Task: estimate the r2SCAN+rVV10 result for one CH4 molecule in SiO2 with an amorphous structure (at one cell's bottleneck, in a ring of 7 Si and 7 O atoms, centred 2.02 Å from the nearest atom of the undisturbed glass, closest contact H to O 1.96 Å, at the transition state) (remark: a learned potential made the glass).
Answer: 13th highest harmonic frequency of the guest (host atoms fixed) 280 cm-1 and 14th highest harmonic frequency of the guest (host atoms fixed) 260 cm-1

Q: What does r2SCAN+rVV10 give for one H2 molecule in Si3N4 with an amorphous structure (at one cell's bottleneck, in a ring of 4 Si and 4 N atoms, centred 1.8 Å from the nearest atom of the undisturbed glass, closest contact H to Si 1.87 Å, at the transition state) (remark: a learned potential made the glass; for the intact gas, which may also react with the glass)?
A: The highest harmonic frequency from the guest-only partial Hessian is 4180 cm-1, the rigid-host harmonic frequency ω of guest mode 2 (in descending order of frequency) is 1350 cm-1, the harmonic vibrational frequency of the guest's 3rd highest mode with the glass atoms frozen is 1220 cm-1, the 4th highest harmonic frequency of the guest (host atoms fixed) is 860 cm-1 and the 5th highest harmonic frequency of the guest (host atoms fixed) is 510 cm-1.